Calculated properties

HSE06 on r²SCAN geometries run on Sn-doped InN (P63mc, 2.78% of In sites substituted, 8.9×10²⁰ cm⁻³), periodic array of neutral dopants, at the undoped r2SCAN lattice, no spin-orbit coupling (remark: not checked against measurements) finished: free electrons per dopant = 1, calculated band gap Eg of the undoped host = 0.660 eV
BEEF-vdW on rev-vdW-DF2 geometries run on hydroxylated wurtzite ZnO(0001), with 5.6 bridging OH per nm², ordered monolayer of the silanetriol C10H7F17O3Si (O-H* + R-Si(OH)3 → O-Si(OH)2R* + H2O, R = 1H,1H,2H,2H-perfluorodecyl), 3.7 molecules per nm², 2 per cell (remark: not checked against measurements; the polar slab has an unscreened field; the silanes aren't cross-linked; protons moved, so the layer isn't quite the equation's product; includes a rearrangement of the surface) finished: reaction energy per molecule relative to the uncoated surface and gas-phase molecules (negative = favorable) = -1.84 eV
r²SCAN+rVV10 run on freestanding ZrO2 membrane with (-111) faces and 5 cation layers, derived from the monoclinic P21/c polymorph, with 6 H2O taken up on each face per 44 Å² cell (remark: not checked against measurements; some molecules are loosely bound and turn easily; sensitive to the arrangement of H) finished: ionization energy shift with respect to the bare film (referenced to the bulk band edge, average of both faces) = -1.53 eV
PBEsol run on SiC in F-43m, in tension along [211], other stresses relaxed finished: σ_true (tension, ε = 15%) = 49.1 GPa, σ_true (tension, ε = 17.5%) = 50.7 GPa, σ_true (tension, ε = 20%) = 49.4 GPa
r²SCAN-D4/SMD//B3LYP-D4 run on oxidative attack of aqueous HO2⁻ on the Si–Ge bond of the SiF3–Ge(GeH3)3 cluster model of SiGe, 3 further explicit waters, etchant at 1 mol/L, multistep oxidation (remark: this method missed its lab check; no saddle was found, so a constrained structure stands in for it) finished: first transition-state free energy referenced to the reactants at infinite separation (silicon–oxygen bond formation, 25 °C) = 23.3 kJ mol⁻¹
ωB97M-V without VV10//ωB97X-D3(BJ) run on gaseous LaCl3(NMe3), name: trichloro(trimethylamine)lanthanum (remark: not checked against measurements) finished: orientationally averaged static electronic polarizability = 19.8 Å³
r2SCAN run on NiSi in Pnma, MnP-type structure, axes b < a < c, in uniaxial strain normal to (001), lateral lattice held (remark: the structure may change to another form before the highest stress; past the first instability in r2SCAN) finished: stored elastic energy at 20.2% elongation = 234.5 meV per atom, stored elastic energy at 21% elongation = 246.8 meV per atom, stored elastic energy at 21.8% elongation = 259.1 meV per atom, stored elastic energy at 22.5% elongation = 271.6 meV per atom, stored elastic energy at 24% elongation = 297.3 meV per atom, stored elastic energy at 27% elongation = 353.7 meV per atom
r²SCAN on HSE06 geometries run on monoclinic HfO2 in P21/c, Zr on Hf's site next to interstitial O, charge -1, spin 1/2, about C1 symmetry, nucleus: Hf with 8 O at 2.06 to 2.31 Å, 2.1 Å from the atom with the most spin (remark: this charge is never the stable one; the isotropic part lacks core polarization) finished: isotropic hyperfine coupling constant of ¹⁷⁷Hf = -25.2 MHz, ¹⁷⁷Hf anisotropic hyperfine parameter b (A∥ = a + 2b) = -0.59 MHz
HSE06-D3//r²SCAN+rVV10 run on NO adsorbed on a bare In0.5Ga0.5As(110) slab, coverage 0.69 per nm², intact (remark: the same calculation in r2SCAN+rVV10 missed its lab check; the alloy is an ordered stand-in; a bond of the surface opens) finished: adsorption energy E_ads (negative = exothermic) = -0.12 eV
HSE06 ΔSCF on r²SCAN+rVV10 geometries run on bare alpha-Al2O3 (0001), surface Al atom (bonded to 3 O, and to Cl of the adsorbate; 0.4 Å above the adsorbate-free surface's top heavy atom; Al-O 1.69 to 1.84 Å, Al-adsorbate Cl 2.28 Å; one of 2 alike) beside the adsorbed product of the step SiCl3* → SiCl2* + Cl* (earlier: Si2Cl6 dissociates at its bond to SiCl3; SiCl3 = trichlorosilyl), coverage 0.73 per nm² (remark: its lab check passed, but had no case like this; the product may have lower forms) finished: Al 2p3/2 CLS relative to the substrate component = 0.92 eV
binary-encounter-Bethe (BEB) theory on G0W0 levels//ωB97X-D3(BJ) run on gaseous TeH(NMe2), name: (dimethylamido)hydridotellurium (remark: not checked against measurements) finished: energy of the electron-impact ionisation cross-section maximum = 64 eV
r²SCAN+rVV10 run on short-circuited Cu(111)/wurtzite Ga0.67Sc0.33N(0001)/Cu(111) capacitor, 8 cation planes thick, ordered alloy with zigzag chains of the rarer cation, fcc Cu strained to fit the film, abrupt single-domain model, planes counted from the interface that the polarization points away from (remark: not checked against measurements) finished: LDOS at EF (cation plane 7) = 0.023 per eV per cation, LDOS at EF (cation plane 8) = 0.092 per eV per cation
HSE06 run on polar orthorhombic (Pca21) HfO2 with Ag on 6.25% of the cation sites and compensating vacancies on 4.69% of the O sites, stress-free, one quasi-random Hf30Ag2O61 cell (remark: not checked against measurements) finished: unit-cell dimension a = 5.239 angstrom, b-axis length = 5.043 angstrom, c-axis length = 5.099 angstrom
harmonic transition-state theory on rev-vdW-DF2 run on SiHCl3* dissociation into SiHCl2* and Cl* on Si-terminated TaSi2(10-12) with 17.7 preadsorbed Ta atoms per nm², 1.53 nm² cell (remark: this method missed its lab check on clean surfaces' barriers; the layer has a lower arrangement that the search missed; the saddle is mainly another motion than the bond's breaking; further bonds break past the saddle) finished: base-10 logarithm of the reactive sticking coefficient at 300 °C = 0.0
rev-vdW-DF2//r²SCAN+rVV10 run on α-cristobalite SiO2(101) with 4.9 single silanols per nm², reaction O-H* + Ti(OEt)4 → O-Ti(OEt)3* + EtOH (first ligand exchange), 1.63 nm² cell (remark: not checked against measurements) finished: energy change on reactant adsorption (adsorbed minus separated) = -1.36 eV, energy of the separated products relative to the separated reactants = -0.81 eV, ΔE_rxn (separated reactants → separated products, best site found) = -1.00 eV, reaction energy ΔE from non-interacting reactants to adsorbed products, desorption not included = -1.51 eV, gaseous product desorption energy = 0.70 eV
r²SCAN+rVV10 run on amorphous SiBCN with 8% H (modelled as Si28B24N54C8H10), reaction B-C + HBr → B-Br + H-C of one molecule with one B-C bond, at one 1.63 Å bond picked for a low transition state, with the attacked B bonded to 2 N and 1 C, and the leaving C to 3 B and 1 Si at angles of 99°, 117° and 120° to the bond, before the molecule comes (remark: the glass is a bond-switching model) finished: attacked-B Bader charge = 2.16 e, atoms-in-molecules (AIM) net charge of the leaving carbon = -2.66 e